Cd₇ZnS₈ [Amm2] was studied in r²SCAN+SOC, where its calculated maximum gap around the Fermi energy equals 1.602 eV and its calculated energy separation between the highest filled and lowest empty states equals 1.602 eV.

Within DFT-HSE06, V(O) (q = 0) (site 2 of 4) in Al₂TaNbO₈ [C2] (24-atom simulation cell) is found to have a calculated maximum gap around the Fermi energy of 2.446 eV and a calculated energy separation between the highest filled and lowest empty states of 1.836 eV.